Calculated properties

Q: What does r²SCAN give for tetragonal EuRhAl₄Si₂ (No. 123)?
A: The CIELAB lightness is 77, the CIELAB a* is 0.00, the CIE b* is 1 and the CIELAB chroma C* is 1.

Q: What does r²SCAN give for tetragonal WPt₆Au (No. 123)?
A: The CIELAB lightness is 87, the CIELAB a* is 0.00, the CIE b* is 1 and the CIELAB chroma C* is 1.

Q: What does r²SCAN give for tetragonal CaAg₂Ga₂ (No. 129)?
A: The CIELAB lightness is 91, the CIELAB a* is -3, the CIE b* is 8 and the CIELAB chroma C* is 9.

Task: estimate the r²SCAN result for monoclinic Pd₄AuSn (No. 12).
Answer: CIELAB lightness 81, CIELAB a* 1, CIE b* 6 and CIELAB chroma C* 6